First-principles data

At the transition-state theory on r2SCAN+rVV10 level, bis(1-dimethylamino-2-propoxo)nickel adsorbed on a full inhibitor layer of (dimethylamino)trimethylsilane (bound by SiMe3(NMe2) + H* → SiC3H9* + C2H7N; 2.8 per nm²), less one molecule per cell, on a-SiO2 (4.1 OH/nm²) (1.45 nm² slab cell, gas phase at 10 Pa) (remark: not checked against measurements; one patch of a glass that a learned potential made; the slab has a lower form; with estimated vibrations) shows a common logarithm of the fraction of sites occupied by the intact molecule at equilibrium at 250 °C, disregarding reactions of -6.9. According to optB88-vdW//r2SCAN+rVV10, the reaction [C8H18O3P]H* + Ru(EtCp)2 → [C8H18O3P]Ru(EtCp)* + EtCpH (Ru(EtCp)2 = bis(ethylcyclopentadienyl)ruthenium) at a full inhibitor layer of octylphosphonic acid (bound by OctPO3H2 → PC8H18O3* + ½ H2; 5.7 per nm²) on clean (0001) surface of ruthenium (A = 1.57 nm² per cell) (remark: not checked against measurements; a lower path may exist; an inhibitor lifts off the surface, over an unknown barrier; from a constrained structure, not a true saddle) has a transition-state energy referenced to the reactants at infinite separation of 11.44 eV and an energy barrier with respect to the adsorbed state of 12.09 eV. According to r2SCAN+rVV10, the reaction WOCl4 → WOCl3* + Cl* at a full inhibitor layer of butanethiol (bound by BuSH → C4H9S* + ½ H2; 6.1 per nm²), less one molecule per cell, on clean (110) surface of tungsten (A = 1.48 nm² per cell) (remark: its electronic state is in doubt; the inhibitors move aside, over an unknown barrier; the reference layer relaxed to a lower form) has a shorter active W-Cl distance in the transition state of 2.54 Å, a longer reacting W-Cl distance at the transition state of 3.42 Å and an interatomic distance of the reacting W–W pair in the TS geometry of 2.82 Å. According to transition-state theory on rev-vdW-DF2//r2SCAN+rVV10, the reaction Ru(dmpd)2 → Ru(dmpd)* + dmpd* (Ru(dmpd)2 = bis(2,4-dimethylpentadienyl)ruthenium) on clean (111) surface of platinum (1.07 nm² slab cell, gas phase at 10 Pa) (remark: this method missed its lab check on sticking probabilities; a higher saddle may lie on the way; an unconfirmed saddle; crowded by its periodic images; its electronic state is in doubt; the adsorbed molecule has a nearly broken bond; with estimated vibrations) has a log10 of the net turnover frequency in s⁻¹ at 150 °C, neglecting competing reactions of -4.2, a log10 of the net turnover frequency in s⁻¹ at 250 °C, neglecting competing reactions of -0.8, a log10 of the net turnover frequency in s⁻¹ at 350 °C, neglecting competing reactions of 1.6 and a log10 of the net turnover frequency in s⁻¹ at 450 °C, neglecting competing reactions of 2.9. According to rev-vdW-DF2//r2SCAN+rVV10, the reaction [C3H7O]* + Ru(tmm)(CO)3 → [C3H7O]Ru(tmm)(CO)2* + CO (Ru(tmm)(CO)3 = tricarbonyl(trimethylenemethane)ruthenium) at a full inhibitor layer of isopropanol (bound by iPrOH → C3H7O* + ½ H2; 5.0 per nm²), less one molecule per cell, on TiN(100) (clean surface) (A = 1.78 nm² per cell) (remark: not checked against measurements; from a constrained structure, not a true saddle; its electronic state is in doubt; other bonds change too) has an energy barrier with respect to the adsorbed state of 3.82 eV. At the ωB97M-V//r2SCAN+rVV10 level, (cyclopentadienyl)trimethoxohafnium adsorbed on a full inhibitor layer of acetic acid (bound by AcOH + OH* → C2H3O2* + H2O; 6.7 per nm²), less one molecule per cell, on a-HfO2 (6.7 OH/nm²) (A = 1.19 nm² per cell) (remark: not checked against measurements; includes a rearrangement of the surface; one patch of a glass that a learned potential made) shows an energy of molecular adsorption, with negative values meaning bound of -1.07 eV. At the r2SCAN+rVV10 level, triethylaluminium adsorbed on a full inhibitor layer of butanethiol (bound by BuSH → C4H9S* + ½ H2; 6.1 per nm²) on clean (111) surface of copper (A = 1.48 nm² per cell) (remark: not checked against measurements) shows an energy of molecular adsorption, with negative values meaning bound of -0.49 eV. According to transition-state theory on rev-vdW-DF2//r2SCAN+rVV10, (1,3-cyclohexadiene)(p-cymene)ruthenium adsorbed on bare Mo(110) (1.12 nm² cell, gas at 10 Pa) (remark: this method missed its lab check on desorption; crowded by its periodic images; the adsorbed molecule has a nearly broken bond) has a common logarithm of the fraction of sites occupied by the intact molecule at equilibrium at 250 °C, disregarding reactions of 0.0. According to transition-state theory on HSE06-D3(BJ)//r2SCAN+rVV10, the reaction O-[C3H9Si]* + MoCl5 → O-MoCl4* + [C3H9Si]Cl at a full inhibitor layer of (dimethylamino)trimethylsilane (bound by SiMe3(NMe2) + H* → SiC3H9* + C2H7N; 2.7 per nm²), less one molecule per cell, on a-MoO3 with 4.1 OH/nm² (Mo native oxide model) (1.46 nm² slab cell, gas phase at 10 Pa) (remark: not checked against measurements; a product has no bond to the surface, and might desorb; a surface atom is drawn up, over an unknown barrier; its electronic state is in doubt; may be too low, as electrons probably enter the slab's coarsely sampled conduction band; one patch of a glass that a learned potential made; other bonds change too; with estimated vibrations) has a log10 of the net turnover frequency in s⁻¹ at 250 °C, neglecting competing reactions of -18.5, a log10 of the net turnover frequency in s⁻¹ at 400 °C, neglecting competing reactions of -14.5 and a log10 of the net turnover frequency in s⁻¹ at 550 °C, neglecting competing reactions of -11.9. At the optB88-vdW//r2SCAN+rVV10 level, the reaction C8H11O3Si* + H* → C8H12O3Si at a full inhibitor layer of trimethoxy(phenyl)silane (bound by SiPh(OMe)3 + H* → SiC8H11O2* + CH4O; 1.8 per nm²) on amorphous Al2O3 with 7.2 OH per nm² (1.11 nm² cell) (remark: r2SCAN+rVV10 missed its lab check on layers' densities and losses; one patch of a glass that a learned potential made; the slab has a lower form) shows a barrier height of 0.58 eV, a reaction energy before product desorption of 0.55 eV, a reaction energy to the separated products of 2.18 eV and a ΔE_des (gaseous product) of 1.63 eV. According to r2SCAN+rVV10, the reaction [C4H9S]* + HfCl4 → Cl* + [C4H9S]HfCl3 at a full inhibitor layer of butanethiol (bound by BuSH + NH2* → C4H9S* + NH3; 3.4 per nm²) on Si(100)-(2×1), with one NH2 and one H on each dimer, and every NH2 on the same side of the row (1.18 nm² cell) (remark: an unconfirmed saddle) has a TS bond length of the reacting Hf–S pair of 2.52 Å, a TS bond length of the reacting Cl–Si pair of 2.24 Å, a TS bond length of the reacting Hf–Cl pair of 2.63 Å and a TS bond length of the reacting S–Si pair of 3.12 Å. According to r2SCAN+rVV10, the reaction Ru(dmpd)* + H2 → RuH* + Hdmpd on amorphous Si3N4 with 4.3 NH2 and 4.3 NH per nm², carrying the product of N-H* + Ru(dmpd)2 → N-Ru(dmpd)* + Hdmpd (A = 1.16 nm² per cell) (remark: not checked against measurements; a spin crossing wasn't calculated; its edge-sharing tetrahedra may be unusually reactive; one patch of a glass that a learned potential made; the precursor's own reaction is doubtful; the saddle covers only part of the step; the slab has a lower form) has an energy barrier with respect to the adsorbed state of 0.65 eV and a transition-state energy referenced to the reactants at infinite separation of 0.47 eV.